Calculated properties

r2SCAN run on Ni3Ga (space group Pm-3m) finished: magnetic moment per atom = 0.2 μ_B/atom [measured: Ni3Ga (Pm-3m): saturation moment per atom 0.122 μB (doped with 1 at.% Fe; printed per Fe atom, magnetization)]
r2SCAN run on K6CoS4 (space group P63mc) finished: highest Γ-point phonon frequency without LO–TO splitting = 265 cm⁻¹, fraction of the total IR intensity in the strongest line = 28 %, maximum IR mode intensity = 569 km/mol per formula unit, ΣI_IR/V (all modes) = 6.39 km/mol per Å³, frequency of the most intense IR-active mode = 187 cm⁻¹
r2SCAN run on Ag2CuSbS4 (space group I-4), temperature: 300 finished: κL along c at 300 K (r2SCAN-BTE) = 0.56 W/m·K
r2SCAN+rVV10 run on Sc2OsPb (001) (space group P4/mmm) finished: work function = 4.2 eV
r2SCAN+rVV10, for the best-conducting or the mean polarisation run on hexagonal ditantalum nitride (space group P-31m) (remark: above a zero of ε1 at 1.11 eV that is too damped to count) finished: Epl of the lowest plasmon mode (best-conducting or average polarization) = 21.32 eV
r2SCAN+U run on Ba2MgCoCr2F14 (space group C2/c) finished: E_form = -3.4 eV per atom
r2SCAN+rVV10 run on chalcopyrite MgSnP2 finished: bulk modulus B = 67 GPa
Boltzmann equation in the hybrid HSE06 run on CaSnO3 (space group Pnma) finished: fractional contribution of the wave-like channel to κph at T = 300 K (BTE, HSE06 force constants) = 8.14 %, κL,max/κL,min at 300 K (HSE06, BTE) = 1.11, κL along the lowest-κL direction (HSE06, 300 K) = 6.27 W/m·K, HSE06-BTE average phonon linewidth normalized by frequency at 300 K = 2.06 %, orientationally averaged κph at T = 300 K from the BTE with HSE06 force constants = 6.67 W/m·K [measured: thermal conductivity 0.0302 W/(cm K) (ceramic, 317.9 K, sample density 5.08 g/cm3, water absorption 0.57%, longitudinal heat flow)]
r2SCAN run on orthorhombic CaVO3 (space group Pnma) finished: width of the transparency window above the lowest plasmon = 1.55 eV, hyperbolic window width ΔE = 0.00 eV, chroma = 15, lightness L* = 45.4, color coordinate a* = -1, CIELAB yellow-blue coordinate b* = -15
r2SCAN+U run on schafarzikite-type NiSb2O4 (110) finished: ionization energy = 6.2 eV
a photodiode's simulation (drift-diffusion, with HSE06's gap and AMSET on r2SCAN's bands) run on Pb3WO6 (space group C2/c) finished: bandwidth-efficiency product = 0.00 GHz
r2SCAN run on NdCo2In (space group Pmma) finished: E_form = -0.2 eV per atom
r2SCAN run on ScPtAl (space group P-62m) finished: E_form = -1.2 eV per atom
r2SCAN run on BeHgSi2Sb4 (space group I-4) finished: largest eigenvalue of κ_lat (r2SCAN, phonon BTE, T = 300 K) = 8.07 W/m·K
r2SCAN+rVV10, for the best-conducting or the mean polarisation run on Li3F2 (space group R-3m) finished: photon energy at which the interband ε2 reaches 1 for the best-conducting or the mean polarization = 11.19 eV, Epl of the lowest plasmon mode (best-conducting or average polarization) = 3.55 eV
r2SCAN, quasi-harmonic to first order run on orthorhombic calcium hafnate (space group Pnma) finished: direction-averaged linear expansion coefficient αL(300 K) computed with the r2SCAN functional = 7.9 10⁻⁶/K, mean linear CTE (300–1000 K, r2SCAN) = 9.1 10⁻⁶/K, mode-averaged Grüneisen parameter at 300 K calculated with the r²SCAN functional = 1.51, (∂P/∂T)_V at 300 K (r2SCAN) = 3.92 MPa/K, linear thermal expansion coefficient along the a axis at 300 K (r2SCAN) = 2.3 10⁻⁶/K, r2SCAN lattice thermal expansion coefficient (1/b)(db/dT) at 300 K = 9.1 10⁻⁶/K [measured: linear thermal expansion coefficient 7 10⁻⁶/K (283 to 1573 K)]
r2SCAN run on CaZnAl3 (space group I4mm) finished: line resistivity at 8 nm linewidth and 300 K (square cross-section, r2SCAN with any spin-orbit coupling correction) = 25.7 uOhm cm, electron transport relaxation time τtr at 300 K (Drude model, r2SCAN, incl. any SOC correction) = 20.0 fs, phonon-limited electrical resistivity at 77 K from the Ziman formula = 1.25 uOhm cm, plasma frequency (r2SCAN, with any SOC correction) = 4.80 eV, temperature coefficient of the phonon-limited resistivity at 300 K (r2SCAN, with any spin-orbit correction) = 0.386 % per K, r2SCAN electrical resistivity anisotropy ratio (max/min, including any SOC correction) = 4.90
r2SCAN run on Ti2CN (space group R-3m) finished: ρph(300 K) along the best-conducting direction (r2SCAN) = 12.73 uOhm cm, resistivity anisotropy ρ_max/ρ_min (r2SCAN) = 1.06, phonon-limited resistivity at 77 K from the Ziman formula (r2SCAN) = 0.59 uOhm cm, phonon-limited temperature coefficient of resistivity α (r2SCAN, 300 K) = 0.498 % per K, τ_Drude (300 K, r2SCAN) = 9.4 fs, intraband plasma energy at the r2SCAN level = 6.33 eV
HSE06 run on Mn3TeO6 (space group R-3) finished: magnetic moment per atom = 0.0 μ_B/atom
r2SCAN, harmonic run on Pd4AuB (space group C2/m) finished: softest optical mode frequency at the Γ point (r2SCAN, negative for an unstable mode) = 91 cm⁻¹, frequency of the top phonon branch at Γ at the r2SCAN level, ignoring LO-TO splitting = 580 cm⁻¹, minimum r2SCAN phonon frequency at cell-doubling zone-boundary points (negative if imaginary) = 51 cm⁻¹, largest imaginary phonon frequency (r2SCAN, given as negative, 0 if none) = 0 cm⁻¹, highest frequency in the r²SCAN phonon dispersion = 601 cm⁻¹, avg. phonon freq. (DFT, r2SCAN) = 192 cm⁻¹
r2SCAN run on BaSr2Ti2O7 (space group I4/mmm) finished: highest Γ-point phonon frequency without LO–TO splitting = 639 cm⁻¹, Raman efficiency of the most intense line between 120 and 400 cm⁻¹ = 89.0 10⁻⁹ per cm and steradian, integrated intensity of the strongest Raman peak between 120 and 400 cm⁻¹ relative to the whole spectrum = 8 %, differential Raman cross-section per unit volume summed over all non-LO lines between 120 and 400 cm⁻¹ = 217.3 10⁻⁹ per cm and steradian
r2SCAN+rVV10 run on α-magnesium pyrovanadate finished: shear modulus of elasticity = 58 GPa, E = 146 GPa
r2SCAN run on Y4GeSe3 (space group I4/mmm), (001) surface finished: surface formation energy = 0.7 J/m^2
time-dependent r2SCAN run on RuIr3O8 (space group Immm) finished: position of the main maximum of −Im(1/ε) in TD-DFT = 32.5 eV
r2SCAN run on Cr2GaC (chromium gallium carbide) (space group P63/mmc) finished: magnetic moment per atom = 0.0 μ_B/atom
r2SCAN run on Li5ScO4 (space group P2/m) finished: magnetic moment per atom = 0.0 μ_B/atom
HSE06 run on PbLa2Te4 (space group I-42d) finished: electronic contribution to the dielectric constant = 11.98, lowest optical phonon frequency at Γ = 10 cm⁻¹, max. Gamma-point phonon frequency (incl. LO/TO splitting) = 158 cm⁻¹
r2SCAN run on SrCoGa4 (space group Pmma) finished: density ρ = 6.39 g/cm³, formation energy with respect to competing phases = 59 meV/atom, crystal binding energy relative to isolated atoms = 3.33 eV per atom, density of states at the Fermi level = 0.33 per eV per atom
HSE06 run on MgHgTe2 (space group I-42d), temperature: 300 finished: HSE06 BTE lattice thermal conductivity κL in the best-conducting direction at 300 K = 1.23 W/m·K, orientation-averaged phonon thermal conductivity at 300 K excluding phonon-isotope scattering (BTE with the HSE06 hybrid functional) = 1.23 W/m·K, relative weight of the four-phonon channel in the scattering of phonons that carry heat, from HSE06-based Boltzmann transport at 300 K = 24.0 %, HSE06 BTE mean free path Λ50 at 50% thermal conductivity accumulation at 300 K = 93.0 nm, a-axis lattice thermal conductivity at 300 K (BTE, HSE06) = 1.23 W/m·K, lattice thermal conductivity along the b axis at 300 K from the Boltzmann transport equation with HSE06 = 1.23 W/m·K
r2SCAN run on SrCaCoN2 (space group C2/m) finished: E_form = -0.7 eV per atom
r2SCANh run on ZnInAsTe (space group R3m) finished: computed bandgap = 1.1 eV
r2SCAN run on Zr6PtSb2 (space group P-62m) finished: E_form = -0.8 eV per atom